Compound & Space group & System & Functional & Lattice thermal conductivity within one 100 nm grain (a) [W/(m K)] & Lattice thermal conductivity within one 100 nm grain (b) [W/(m K)] & Lattice thermal conductivity within one 100 nm grain (c) [W/(m K)] \\
\hline
Ba$_{2}$AlGeP & P2$_{1}$/m, no. 11 & at 600 K & r²SCAN+rVV10 & 0.52 & 1.5 & 0.57 \\
Ba2YInS5 & Cmc21 & at 600 K & r²SCAN+rVV10 & 1.6 & 0.55 & 0.73 \\